At the rev-vdW-DF2//r2SCAN+rVV10 level, initially unpassivated ruthenium (10-10) surface with fluorine adsorbed to an areal density of 26.2 atoms/nm² (0.92 nm^2 surface supercell) (remark: a rebuilt layer, which a real surface needn't reach; its electronic state is in doubt; r2SCAN+rVV10 missed its lab check on level shifts; r2SCAN+rVV10's magnetism here may be an artefact) shows a work function of 7.21 eV and a change in work function from the unmodified surface of 2.20 eV.

At the RPBE on rescaled r2SCAN geometries level, a free-standing 0.5 nm thick (100) film of AuAl2 in Fm-3m (3 atomic layers, both faces Al-terminated) (remark: this method missed its lab check on elements' work functions) shows a work function of 4.16 eV.

According to RPBE//r2SCAN+rVV10, initially bare Au(100), after adsorbing 3.0 Cl per nm² (1.34 nm² cell) (remark: r2SCAN+rVV10 missed its lab check on level shifts) has a work function of 5.56 eV and a change in work function from the unmodified surface of 0.71 eV.

At the PBEsol on rescaled r2SCAN geometries level, a free-standing (111) slab, 1.24 nm thick, of TiSi$_{2}$ in #70 (shortest axis a, longest axis c, slab of 20 atomic planes terminated by Si on both sides, cut 0.28 Å above the next Si plane, top face carrying an ordered Cl layer at 4.4 atoms nm⁻²) (remark: this method missed its lab check on elements' work functions) shows a work function (mean of the top and bottom faces) of 4.88 eV.

According to rev-vdW-DF2//r2SCAN+rVV10, initially unpassivated niobium (110) surface with bromine adsorbed to an areal density of 6.5 atoms/nm² (0.92 nm^2 surface supercell) (remark: r2SCAN+rVV10 missed its lab check on level shifts) has a work function of 4.20 eV and a change in work function from the unmodified surface of -0.52 eV.

According to rev-vdW-DF2, an adsorbate layer of CH on NiAl(100) with Al termination (cell cross-section 1.0 nm^2) (remark: lies above a mixture of thinner and denser layers in rev-vdW-DF2) has a work function (6.0 per nm²) of 3.73 eV and a mean Bader charge per adsorbate (6.0 per nm²) of -2.09 e.

According to rev-vdW-DF2, θ-CuAl$_{2}$(101), Al/Cu-terminated, covered by an atomic F adlayer (cell cross-section 1.41 nm^2) (remark: lies above a mixture of thinner and denser layers in rev-vdW-DF2) has a work function (4.3 per nm²) of 5.54 eV and a mean Bader charge per adsorbate (4.3 per nm²) of -0.89 e.

At the rev-vdW-DF2//r2SCAN+rVV10 level, initially unpassivated iridium (100) surface with oxygen adsorbed to an areal density of 20.4 atoms/nm² (1.18 nm^2 surface supercell) (remark: a rebuilt layer, which a real surface needn't reach; r2SCAN+rVV10 missed its lab check on level shifts; r2SCAN+rVV10's magnetism here may be an artefact; this coverage is unstable against its neighbours, or a lower structure was missed) shows a work function of 6.88 eV and a change in work function from the unmodified surface of 1.08 eV.

According to RPBE//r2SCAN+rVV10, initially clean ZrN(100) after adsorption of 2.4 Cl atoms per nm² (0.84 nm^2 surface supercell) has a work function of 4.38 eV and a change in work function from the unmodified surface of 2.26 eV.

According to rev-vdW-DF2, an adlayer of MeCp on Si-terminated HfSi(210) (axes b < c < a) (cell cross-section 2.14 nm^2) (remark: a forced packing, past saturation) has a work function (4.2 per nm²) of 4.07 eV and a mean Bader charge per adsorbate (4.2 per nm²) of -0.55 e.

At the rev-vdW-DF2//r2SCAN+rVV10 level, initially unpassivated silver (100) surface with fluorine adsorbed to an areal density of 0.8 atoms/nm² (1.33 nm^2 surface supercell) (remark: r2SCAN+rVV10 missed its lab check on level shifts) shows a work function of 4.72 eV and a change in work function from the unmodified surface of 0.20 eV.

At the r2SCAN+rVV10 level, one V atom on free-standing monolayer 1T-TiS2 with two S vacancies, one in each face and as close as they can be (where it lands, in a periodic sheet of 46 atoms) shows a work function (on the atom's side) of 5.16 eV.

At the rev-vdW-DF2 level, an adlayer of Me-amd on Al/Cu-terminated η2-CuAl(001) (axes b < c < a) (1.48 nm² cell, Me-amd: N,N'-dimethylacetamidinate) (remark: a forced packing, past saturation) shows a work function (4.1 per nm²) of 1.83 eV and a mean Bader charge per adsorbate (4.1 per nm²) of -0.99 e.

At the PBEsol on rescaled r2SCAN geometries level, a free-standing (0001) slab, 3.1 nm thick, of Al$_{3}$Pd$_{2}$ in #164 (30 atomic layers thick, Al surface and Pd subsurface layers on each side, 1.02 Å apart before relaxation) (remark: this method missed its lab check on elements' work functions) shows a work function of 4.34 eV.

According to PBEsol on rescaled r2SCAN geometries, a free-standing 1.17 nm thick (10-10) film of Pt2Al3 in P-3m1 (10 atomic layers, both faces Al-terminated) (remark: this method missed its lab check on elements' work functions) has a work function of 3.85 eV.

According to r2SCAN+rVV10, one Nb atom on free-standing graphene with a divacancy rebuilt as three pentagons and three heptagons (where it lands, in a periodic sheet of 70 atoms) has a work function (on the atom's side) of 3.69 eV.

According to RPBE on rescaled r2SCAN geometries, a free-standing (001) slab, 3.12 nm thick, of WSi$_{2}$ in #139 (24 atomic layers thick, Si surface and W subsurface layers on each side, 1.29 Å apart before relaxation) (remark: this method missed its lab check on elements' work functions) has a work function of 4.43 eV.

At the RPBE on rescaled r2SCAN geometries level, a free-standing [100] nanowire (d = 1.01 nm) of TaC in #225 (wire stoichiometry Ta$_{16}$C$_{16}$, 32 atoms in the 1D unit cell) (remark: this method missed its lab check on elements' work functions) shows a work function of 3.55 eV.

According to PBEsol on rescaled r2SCAN geometries, a free-standing (111) slab, 1.82 nm thick, of AlOs in #221 (21 atomic layers, symmetric Al termination) (remark: this method missed its lab check on elements' work functions) has a work function of 4.78 eV.

At the RPBE on rescaled r2SCAN geometries level, a free-standing (10-10) slab, 1.11 nm thick, of Al$_{3}$Ni$_{2}$ in #164 (10 atomic layers, symmetric Al termination) (remark: this method missed its lab check on elements' work functions) shows a work function of 3.92 eV.

At the r2SCAN meta-GGA level, a free-standing (10-11) slab, 0.45 nm thick, of Ti in #194 (4-atomic-layer slab, Ti-terminated on both sides with an unrelaxed first interlayer spacing of 0.37 Å) (remark: this method missed its lab check on elements' work functions; magnetic here, unlike the bulk, perhaps spuriously) shows a work function of 3.86 eV.

According to PBEsol on rescaled r2SCAN geometries, a free-standing 1.91 nm thick (001) film of RhSi in Pnma (24 atomic layers, both faces Si-terminated and cut 0.93 Å above the next Rh layer) (remark: this method missed its lab check on elements' work functions) has a work function of 4.76 eV.

According to r2SCAN+rVV10, an adatom on Fe(110) (1.44 nm^2 surface supercell) has a work function of 4.70 eV.

At the rev-vdW-DF2//r2SCAN+rVV10 level, initially unpassivated molybdenum (100) surface with hydrogen adsorbed to an areal density of 20.2 atoms/nm² (0.79 nm^2 surface supercell) (remark: r2SCAN+rVV10 missed its lab check on level shifts; r2SCAN+rVV10's magnetism here may be an artefact) shows a work function of 5.50 eV and a change in work function from the unmodified surface of 1.14 eV.

According to PBEsol on rescaled r2SCAN geometries, a free-standing (01-11) slab, 0.47 nm thick, of Ta$_{2}$N in #164 (6 atomic layers thick, Ta surface and N subsurface layers on each side, 0.18 Å apart before relaxation) (remark: this method missed its lab check on elements' work functions) has a work function of 3.82 eV.

At the PBEsol on rescaled r2SCAN geometries level, a free-standing (100) slab, 1.18 nm thick, of AlMo$_{3}$ in #223 (9 atomic planes, Al/Mo termination top and bottom) (remark: this method missed its lab check on elements' work functions) shows a work function of 4.72 eV.

According to RPBE on rescaled r2SCAN geometries, a free-standing (112) slab, 0.23 nm thick, of HfAl$_{3}$ in #139 (D0₂₂ structure, 1 atomic layer) (remark: this method missed its lab check on elements' work functions; the relaxation wasn't fully converged) has a work function of 3.98 eV.

According to RPBE//r2SCAN+rVV10, W(110) with 7.1 F atoms per nm² coadsorbed with a pre-existing (2×1) half monolayer of O in three-fold hollow sites (1.13 nm^2 surface supercell) (remark: a rebuilt layer, which a real surface needn't reach; r2SCAN+rVV10 missed its lab check on level shifts) has a work function of 5.76 eV and a change in work function from the unmodified surface of 0.92 eV.

According to r2SCAN+rVV10, one Pb atom on a free-standing octahedral (1T) TiS$_{2}$ monolayer missing one S atom from the upper face and a nearest S atom from the lower face (adsorption site, 46-atom periodic sheet) has a work function (on the atom's side) of 5.24 eV.

According to rev-vdW-DF2, atomic N overlayer on the Si-Ti co-terminated (0001) face of Ti$_{5}$Si$_{3}$ (cell cross-section 1.44 nm^2) has a work function (2.1 per nm²) of 4.60 eV, a mean Bader charge per adsorbate (2.1 per nm²) of -1.77 e, a work function (4.2 per nm²) of 4.91 eV and a mean Bader charge per adsorbate (4.2 per nm²) of -1.68 e.

At the RPBE on rescaled r2SCAN geometries level, a free-standing (101) slab, 0.83 nm thick, of ZrAl$_{3}$ in #139 (D0_23, 17 layers, both faces aluminum-terminated, cutting plane 0.49 Å above the next aluminum layer) (remark: this method missed its lab check on elements' work functions) shows a work function of 4.49 eV.

At the RPBE//r2SCAN+rVV10 level, initially bare NbN(100), after replacing 7.7 N per nm² by 3 F each (0.78 nm² cell) (remark: a rebuilt layer, which a real surface needn't reach; r2SCAN+rVV10's magnetism here may be an artefact; the slab may be too thin) shows a work function of 5.61 eV and a change in work function from the unmodified surface of 2.61 eV.